Task: estimate the r2SCAN meta-GGA result for Al2In2RhSr (No. 51).
Answer: interband ε2 at 3 eV 14 and interband ε2 at 5 eV 7.4

Q: What does r2SCAN meta-GGA give for PtRu2Ta (No. 123)?
A: The plasma frequency ωp is 5.82 eV, the r.m.s. Fermi speed is 5.25 ×10⁵ m/s, the product of electrical resistivity ρ and carrier mean free path λ is 8.40 ×10⁻¹⁶ Ω m², the smallest principal plasma frequency is 5.13 eV, the largest principal value of ωp is 6.14 eV and the electrical resistivity times electron mean free path (ρ·λ) for transport along the best axis is 7.68 ×10⁻¹⁶ Ω m².

Q: What does r2SCAN meta-GGA give for TiPo (No. 194)?
A: The interband ε2 at 0.5 eV is 23, the interband ε2 at 0.75 eV is 17, the interband ε2 at 1 eV is 15, the interband ε2 at 1.25 eV is 9.5, the interband ε2 at 1.5 eV is 6.7 and the interband ε2 at 2 eV is 7.3.

Task: estimate the r2SCAN meta-GGA result for Pt3FeO8 (No. 186).
Answer: plasma frequency ωp 0.59 eV, r.m.s. Fermi speed 1.06 ×10⁵ m/s, product of electrical resistivity ρ and carrier mean free path λ 156 ×10⁻¹⁶ Ω m², smallest principal plasma frequency 0.52 eV, largest principal value of ωp 0.63 eV and electrical resistivity times electron mean free path (ρ·λ) for transport along the best axis 139 ×10⁻¹⁶ Ω m²